PaPb<sub>2</sub>S<sub>6</sub>Sc (R3, #146) by r2SCAN+rVV10 -> ⟨q<sub>Bader</sub>⟩(Pb) 1.14 e, ⟨q<sub>Bader</sub>⟩(Sc) 1.89 e, ⟨q<sub>Bader</sub>⟩(Pa) 2.35 e, ⟨q<sub>Bader</sub>⟩(S) -1.09 e
MnTi<sub>5</sub>Te<sub>10</sub> (P-1) by r2SCAN+rVV10 -> number of electrons in occupied 3d states per Mn atom 5.5, band center ε_3d − E<sub>F</sub> of occupied Mn states -3.58 eV, number of electrons in occupied 3d states per Ti atom 2.8, band center ε_3d − E<sub>F</sub> of occupied Ti states -2.33 eV, number of electrons in occupied 5s states per Te atom 1.8, band center ε_5s − E<sub>F</sub> of occupied Te states -11.46 eV
Ba2Mg3InGe4 (P-4m2) by r2SCAN -> absorption cross section per unit volume of a small sphere in water from 400 to 700 nm 10 μm²/μm³, absorption cross section per unit volume of a small sphere in water from 700 to 1350 nm 7.7 μm²/μm³
MgIn<sub>2</sub>SnAs<sub>4</sub> (I-42m) by r2SCAN+rVV10 -> G 26.4 GPa, E 68.7 GPa, Poisson's ratio 0.30, density ρ 5.03 g cm⁻³, inverse volume compressibility 57.5 GPa, universal anisotropy factor A<sub>U</sub> 0.74
Y2IrGa2 (C2/m) by r2SCAN -> mean imaginary part of the interband dielectric function from 800 to 2500 nm 31
NaVCl<sub>2</sub>F<sub>4</sub> (C2/m) by r2SCAN -> V<sub>zz</sub>(Na) 1.39 ×10²¹ V/m², EFG asymmetry (Na) 0.00, Na quadrupolar coupling magnitude 3.49 MHz, highest nuclear quadrupole resonance frequency of sodium 1.74 MHz, V<sub>zz</sub>(V) 5.75 ×10²¹ V/m², EFG asymmetry (V) 0.00
Sc<sub>4</sub>Ni<sub>3</sub>Ir (Pmmm) by r2SCAN -> R at λ = 450 nm 35 %, R at λ = 550 nm 34 %, R at λ = 633 nm 45 %, R at λ = 650 nm 48 %
KPrTe<sub>4</sub> (P4/nbm) by r2SCAN+rVV10 shifted to the HSE06 gap -> refractive index n (λ → ∞) 3.00, electronic part of the relative permittivity (ε<sub>el</sub>) 8.97, refractive index at 589 nm 4.13, long-wavelength Δn 0.814, double refraction for 589 nm light 1.962, absorption threshold for vertical transitions at α = 1 μm⁻¹ 1.86 eV